Simulation summary

We ran r2SCAN+rVV10 on a bilayer of H-MoSTe (S-Mo-Te from the bottom) with its upper layer shifted 5/12 of the cell's long diagonal from AbA AcA stacking (sites lettered from the bottom, anions in capitals, AbA BaB is at 1/3) (remark: not checked against measurements; rough, as the gap is nearly or fully closed) and found that its stacking energy relative to AbA BaB is 11.09 meV per unit cell, its vertical distance between the nearest atomic planes of adjacent layers is 3.375 Å and its electrostatic potential of the top vacuum region relative to the bottom one is 2604.1 mV.